Calculated properties

r2SCAN meta-GGA run on Zr6NiGa2 (space group P-62m), (11-20) surface, ending in 2 Zr over NiGa2 and, on the other side, ending in Zr over 2 Zr finished: mean specific surface energy = 1.73 J/m^2, average isotropic surface stress (positive = tensile) = 1.2 N/m
r²SCAN with HSE06 band edges run on MgSe4Zn3 (space group I-42m), selenium on the zinc site (SeZn), site 2b at 0 0 0.5 finished: unpaired electron number in the q = +2 state = 0.00, unpaired electron number in the q = +1 state = 1, unpaired electron number in the q = 0 state = 0.00, unpaired electron number in the q = -1 state = 1, unpaired electron number in the q = -2 state = 0.00
PBE0 run on hexagonal lanthanum oxide, aluminum replacing lanthanum (AlLa) finished: ε(+/0) − Ev = 1.10 eV, ε(0/-) − Ev = 5.23 eV
HSE06 hybrid DFT run on barium zinc pyrophosphate(010) (space group P-1), terminated by O over O and O, from the bulk band edges finished: IP = 8.3 eV